Task: estimate the DSH result for InTaO4 (F-43m).
Answer: calculated smallest valence-to-conduction band gap at the same k-point 8.897 eV

Task: estimate the DFT-LDA result for CdScS2 (R-3m, rhombohedral) (remark: without LO-TO splitting).
Answer: top zone-centre optical mode 326 1/cm

Q: What does vdW-DF2 give for Hf2SnSSe5 (Cm, monoclinic)?
A: The lowest Γ-point phonon frequency excluding acoustic modes (imaginary reported as negative) is 32.55 1/cm.

Q: What does DD-r2SCANH+SOC give for Hf2SnS2Se4 (P3m1, trigonal) (uniaxial strain ∥ [11-20]: -1%)?
A: The calculated band gap Eg is 1.0 eV.

Q: What does HSE give for Sr2LaNbO6 (C2/m, monoclinic)?
A: The density is 5.537 g/cm^3, the average nearest-neighbor distance is 2.135 Å, the cell length a is 10.18 Å, the unit cell dimension b is 5.965 Å, the c-axis lattice parameter is 5.996 Å and the conventional-cell β is 124.1 degrees.

When unstrained Mn3Ge (D0_22, I4/mmm) is measured, the saturation moment per atom is 0.23 μB (298 K, composition Mn3.4Ge).
Task: estimate the HSE result for L12 Mn3Ge (Pm-3m, cubic) (+2% (001) biaxial strain, out-of-plane dimension fixed).
Answer: net magnetic moment μ 3.3 Bohr magnetons per atom

Task: estimate the GGA-PBEsol result for RbKSe (F-43m, cubic).
Answer: mean atomic volume 40 Å3/atom

Q: What does GGA-PBEsol give for Cu3NbS3Se (R3m, rhombohedral)?
A: The θD from elastic constants is 296.0 K.

Task: estimate the r²SCAN result for SrBiBS4 (C2/m, monoclinic) (+1.2% isotropic strain within the (100) plane).
Answer: cell length a 14.37 Å, unit cell dimension b 6.274 Å, c-axis lattice parameter 7.683 Å, density 4.279 g/cm^3, average nearest-neighbor distance 2.190 Å and minimum first-shell distance around B 1.797 Å

Task: estimate the EAM (force field) result for W2Co3Al (Cmmm, orthorhombic) (remark: without LO-TO splitting).
Answer: top zone-centre optical mode 312 1/cm

Task: estimate the HSE result for SiGeN2O (P1) (+1.5% biaxial strain in the (001) plane).
Answer: first-shell Si bond distance (max.) 1.750 Å and out-of-plane strain normal to (001) -0.667 %

Q: What does r²SCAN give for CsKRb2Mg4P4 (I4mm, tetragonal) (+1% isotropic strain within the (100) plane)?
A: The c-axis lattice parameter is 16.26 Å, the density is 2.835 g/cm^3, the average nearest-neighbor distance is 2.924 Å, the minimum first-shell distance around Rb is 3.488 Å, the first-shell Rb bond distance (max.) is 4.507 Å and the out-of-plane strain normal to (100) is -0.306 %.

Task: estimate the MACE-MPA-0+D3(BJ) (machine-learned potential) result for stannite Cu2CdSiTe4 (I-42m, tetragonal).
Answer: formation energy -0.1 eV per atom

Q: What does GGA-PBEsol give for YScInGaN4 (Pm, monoclinic)?
A: The formation energy is -0.8 eV per atom.

Task: estimate the GGA-PBEsol result for Ga2AlB2P5 (R3m, rhombohedral).
Answer: formation energy -0.2 eV per atom

Task: estimate the GGA-PBEsol result for MgZnO2 (R-3m) (+5.4% shear strain between [0001] and [11-20]).
Answer: E_strain 6.045 meV per atom and shearing stress (τ) 3.745 GPa